DFT (LDA) run on IrRuY4 (C2/c), neutral missing yttrium atom (v(Y)) (12-fold site), 24-atom cell finished: density of states within about 0.4 eV of the Fermi energy = 0.762 states/eV per atom
DFT (r2SCAN) run on Al10NiMo (R-3), substitutional rhodium impurity at the nickel site (Rh(Ni)), 1 in 4 finished: density of states within about 0.4 eV of the Fermi energy = 0.460 states/eV per atom
DFT (r2SCAN) run on La3RhPt2Sn3 (P31m) finished: density of states within about 0.4 eV of the Fermi energy = 0.380 states/eV per atom
hybrid DFT (HSE06) run on Sn2Au3Ca2 (C2/m), neutral missing calcium atom (v(Ca)) (next to 6 Au, 2 Ca and 6 Sn), 42-atom cell finished: density of states within about 0.4 eV of the Fermi energy = 0.296 states/eV per atom
DFT (LDA) run on Pd3Zr2Te10 (P-1), neutral palladium-on-tellurium antisite (Pd(Te)) (site 1 of 5), 30-atom cell finished: density of states within about 0.4 eV of the Fermi energy = 0.471 states/eV per atom
DFT-PBEsol run on Pb4ZnNi2 (C2/m) finished: density of states within about 0.4 eV of the Fermi energy = 0.480 states/eV per atom
DFT (r2SCAN) run on NiPtY2C (P4/mmm), neutral missing platinum atom (v(Pt)), 30-atom cell finished: density of states within about 0.4 eV of the Fermi energy = 0.488 states/eV per atom
DFT-PBEsol run on Co5RuMoTa (Amm2) finished: density of states within about 0.4 eV of the Fermi energy = 0.969 states/eV per atom
HSE06+D3(BJ) run on Pt2SnSTe4Se (Cm) finished: density of states within about 0.4 eV of the Fermi energy = 0.135 states/eV per atom
DFT (r2SCAN) run on FeSr3N3 (P6_3/m), neutral lithium at an interstitial site (Li(i)), 28-atom cell finished: density of states within about 0.4 eV of the Fermi energy = 0.210 states/eV per atom, total spin moment m_s of the cell = 0.003 μB, largest local spin magnetic moment μ_spin = 2.237 μB
WC run on CdAg5 (C2/m) finished: density of states within about 0.4 eV of the Fermi energy = 0.276 states/eV per atom
hybrid DFT (HSE06) run on Sn4Pt3 (R-3m), neutral missing platinum atom (v(Pt)) (next to 1 Pt and 7 Sn), 28-atom cell finished: density of states within about 0.4 eV of the Fermi energy = 0.305 states/eV per atom
hybrid DFT (HSE06) run on RuAgO3 (Pmmm), neutral O interstitial, 30-atom cell finished: density of states within about 0.4 eV of the Fermi energy = 0.279 states/eV per atom
LDA (VWN) run on AuZr (P4/mmm) finished: density of states within about 0.4 eV of the Fermi energy = 0.993 states/eV per atom
r2SCAN+rVV10 run on full-Heusler AlMn2Ti, neutral titanium-on-aluminum antisite (Ti(Al)), 32-atom cell (remark: doubtful) finished: density of states within about 0.4 eV of the Fermi energy = 0.595 states/eV per atom, DOS spin polarization near E_F = -41.97 %, total spin moment m_s of the cell = 23.61 μB, largest local spin magnetic moment μ_spin = 2.260 μB
DFT (r2SCAN) run on PtNi3La2Ge4 (C222), substitutional aluminum impurity at the germanium site (Al(Ge)) (site 1 of 3), 1 in 12 finished: density of states within about 0.4 eV of the Fermi energy = 0.585 states/eV per atom
optB88-vdW run on SnPd2Sc2 (P4/mbm) finished: density of states within about 0.4 eV of the Fermi energy = 0.599 states/eV per atom
HISS run on Zn2Pt2La (P2/m) finished: density of states within about 0.4 eV of the Fermi energy = 0.365 states/eV per atom
r2SCAN+rVV10 run on Co4Mo (C2/m) finished: density of states within about 0.4 eV of the Fermi energy = 0.852 states/eV per atom, DOS spin polarization near E_F = -61.19 %, largest local spin magnetic moment μ_spin = 1.566 μB
DFT-PBEsol run on SrBa4B3N6 (Im-3m) finished: density of states within about 0.4 eV of the Fermi energy = 0.460 states/eV per atom
DFT-PBEsol run on Fe3UB2 (P6/mmm), neutral missing iron atom (v(Fe)), 36-atom cell finished: density of states within about 0.4 eV of the Fermi energy = 0.868 states/eV per atom
HSE12s run on Si4CGe3 (Pmm2) finished: density of states within about 0.4 eV of the Fermi energy = 0.032 states/eV per atom
HISS run on Ti3S5Te (P3m1), substitutional phosphorus impurity at the tellurium site (P(Te)), 1 in 4 finished: density of states within about 0.4 eV of the Fermi energy = 0.144 states/eV per atom
hybrid DFT (HSE06) run on ScZrSi (P4/nmm), neutral Si vacancy, 24-atom cell finished: density of states within about 0.4 eV of the Fermi energy = 0.588 states/eV per atom
r2SCAN+SOC run on Sr3Ca5 (Cmmm), Hf substituting for Ca (site 2 of 3), 1 in 20 finished: density of states within about 0.4 eV of the Fermi energy = 1.216 states/eV per atom
r2SCAN+SOC run on MoTaSe4 (Cm) finished: density of states within about 0.4 eV of the Fermi energy = 0.262 states/eV per atom
vdW-DF-C09 run on TiNb2HfO8 (C2), neutral missing niobium atom (v(Nb)), 36-atom cell finished: density of states within about 0.4 eV of the Fermi energy = 0.200 states/eV per atom, largest local spin magnetic moment μ_spin = 0.002 μB
DFT (r2SCAN) run on Ga2Rh2Ge (P-3m1), substitutional aluminum impurity at the gallium site (Al(Ga)), 1 in 12 finished: density of states within about 0.4 eV of the Fermi energy = 0.469 states/eV per atom
HSE12 run on ordered Zr0.5Ti1.5N (Amm2), neutral titanium-on-zirconium antisite (Ti(Zr)), 24-atom cell finished: density of states within about 0.4 eV of the Fermi energy = 0.336 states/eV per atom
r2SCAN+rVV10+SOC run on TaWMoN3 (P3), Sb substituting for Mo, 1 in 6 finished: density of states within about 0.4 eV of the Fermi energy = 0.520 states/eV per atom
HISS run on GaIr4La2Si3 (C222), substitutional calcium impurity at the lanthanum site (Ca(La)), 1 in 6 finished: density of states within about 0.4 eV of the Fermi energy = 0.395 states/eV per atom
mBEEF run on ScZr12Al3 (P4/mmm) finished: density of states within about 0.4 eV of the Fermi energy = 1.013 states/eV per atom